Computed values

LaAgOS (space group P4/nmm), (100) surface, 8.1 Å film by PBEsol => IP 4.05 eV
3R-molybdenum diselenide, 2D sheet, 3-layer-thick film by PBE+D3(BJ) (remark: doubtful) => IP 5.00 eV